DFT results

- quadruple perovskite LaMn<sub>3</sub>Cr<sub>4</sub>O<sub>12</sub>: r2SCAN+U B<sub>0</sub> 218 GPa
- NbTeSe [R3m]: r2SCAN+rVV10 (remark: the magnetic order is undecided) maximum local magnetic moment 0.51 μB, volume magnetization μ<sub>0M</sub> 0.13 T, spin polarization ratio at the Fermi energy (absolute value) 66 %, FM stabilisation energy against the most favourable competing order 2 meV per magnetic atom